Within r²SCAN+rVV10, two-layer Hg3AsSe4I (remark: this method failed a lab check: normal stiffness) is found to have a normal interface stiffness (K_nn) of 43.9 GPa/nm.

two-layer Bi2S3 was studied in r²SCAN+rVV10, where its normal interface stiffness (K_nn) equals 39.4 GPa/nm, its in-plane interlayer spring constant per unit area (k_∥) equals 16.4 GPa/nm and its interlayer gap between outermost atomic planes equals 2.79 Å.

bilayer AcAgP2Se6 was studied in r²SCAN+rVV10, where its normal interface stiffness (K_nn) equals 45.4 GPa/nm, its in-plane interlayer spring constant per unit area (k_∥) equals 18.7 GPa/nm and its interlayer gap between outermost atomic planes equals 3.10 Å.

two-layer GeS was studied in r²SCAN+rVV10 (remark: this method failed a lab check: normal stiffness), where its normal interface stiffness (K_nn) equals 81.6 GPa/nm.

Within r²SCAN+rVV10, bilayer GaS is found to have a normal interface stiffness (K_nn) of 47.2 GPa/nm, an in-plane interlayer spring constant per unit area (k_∥) of 12.9 GPa/nm and an interlayer gap between outermost atomic planes of 3.22 Å.

Within r²SCAN+rVV10, two-layer AlTe is found to have a normal interface stiffness (K_nn) of 34.5 GPa/nm, an in-plane interlayer spring constant per unit area (k_∥) of 9.44 GPa/nm and an interlayer gap between outermost atomic planes of 3.62 Å.

Within r²SCAN+rVV10, two-layer AcTe2Se is found to have a normal interface stiffness (K_nn) of 50.3 GPa/nm, an in-plane interlayer spring constant per unit area (k_∥) of 12.8 GPa/nm and an interlayer gap between outermost atomic planes of 3.77 Å.

Within r²SCAN+rVV10, two-layer GeAs2 (remark: this method failed a lab check: normal stiffness) is found to have a normal interface stiffness (K_nn) of 50.1 GPa/nm.

two-layer PbAs2Te4 was studied in r²SCAN+rVV10, where its normal interface stiffness (K_nn) equals 28.6 GPa/nm, its in-plane interlayer spring constant per unit area (k_∥) equals 15.5 GPa/nm and its interlayer gap between outermost atomic planes equals 2.99 Å.

bilayer ThTe3 was studied in r²SCAN+rVV10, where its normal interface stiffness (K_nn) equals 38.6 GPa/nm, its in-plane interlayer spring constant per unit area (k_∥) equals 11.9 GPa/nm and its interlayer gap between outermost atomic planes equals 3.29 Å.

Within r²SCAN+rVV10, bilayer Cu2Cl(OH)3 (remark: this method failed a lab check: normal stiffness) is found to have a normal interface stiffness (K_nn) of 137 GPa/nm.

rhombohedrally stacked bilayer MoS2 was studied in r²SCAN+rVV10, where its normal interface stiffness (K_nn) equals 68.2 GPa/nm, its in-plane interlayer spring constant per unit area (k_∥) equals 24.2 GPa/nm and its interlayer gap between outermost atomic planes equals 3.11 Å.

two-layer PtS2 was studied in r²SCAN+rVV10, where its normal interface stiffness (K_nn) equals 41.7 GPa/nm, its in-plane interlayer spring constant per unit area (k_∥) equals 39.8 GPa/nm and its interlayer gap between outermost atomic planes equals 2.74 Å.

Within r²SCAN+rVV10, two-layer BiS2 (remark: this method failed a lab check: normal stiffness) is found to have a normal interface stiffness (K_nn) of 59.0 GPa/nm.

Within r²SCAN+rVV10, two-layer Sb2Te3 is found to have a normal interface stiffness (K_nn) of 35.1 GPa/nm, an in-plane interlayer spring constant per unit area (k_∥) of 17.4 GPa/nm and an interlayer gap between outermost atomic planes of 2.99 Å.

two-layer SnSb2Te4 was studied in r²SCAN+rVV10, where its normal interface stiffness (K_nn) equals 31.3 GPa/nm, its in-plane interlayer spring constant per unit area (k_∥) equals 17.1 GPa/nm and its interlayer gap between outermost atomic planes equals 2.93 Å.

Within r²SCAN+rVV10, two-layer NbMoS4 is found to have a normal interface stiffness (K_nn) of 85.5 GPa/nm, an in-plane interlayer spring constant per unit area (k_∥) of 22.8 GPa/nm and an interlayer gap between outermost atomic planes of 2.95 Å.

Within r²SCAN+rVV10, two-layer LiAuI4 (remark: this method failed a lab check: normal stiffness) is found to have a normal interface stiffness (K_nn) of 43.5 GPa/nm.

bilayer HgPSe3 was studied in r²SCAN+rVV10, where its normal interface stiffness (K_nn) equals 47.7 GPa/nm, its in-plane interlayer spring constant per unit area (k_∥) equals 10.5 GPa/nm and its interlayer gap between outermost atomic planes equals 2.52 Å.

Within r²SCAN+rVV10, bilayer PtO2 (remark: this method failed a lab check: normal stiffness) is found to have a normal interface stiffness (K_nn) of 136 GPa/nm.

two-layer PdAsS was studied in r²SCAN+rVV10, where its normal interface stiffness (K_nn) equals 80.8 GPa/nm, its in-plane interlayer spring constant per unit area (k_∥) equals 11.4 GPa/nm and its interlayer gap between outermost atomic planes equals 2.56 Å.

two-layer AgBiP2Se6 was studied in r²SCAN+rVV10, where its normal interface stiffness (K_nn) equals 40.9 GPa/nm, its in-plane interlayer spring constant per unit area (k_∥) equals 18.1 GPa/nm and its interlayer gap between outermost atomic planes equals 3.08 Å.

Within r²SCAN+rVV10, two-layer ZrSe2 is found to have a normal interface stiffness (K_nn) of 60.1 GPa/nm, an in-plane interlayer spring constant per unit area (k_∥) of 17.4 GPa/nm and an interlayer gap between outermost atomic planes of 3.06 Å.

two-layer Ta2AgS4 was studied in r²SCAN+rVV10, where its normal interface stiffness (K_nn) equals 76.9 GPa/nm, its in-plane interlayer spring constant per unit area (k_∥) equals 11.8 GPa/nm and its interlayer gap between outermost atomic planes equals 3.04 Å.